{"compound": "KInGeTe4", "space_group": "I222", "method": "r²SCAN+rVV10", "net magnetization [μB/atom]": 0.00}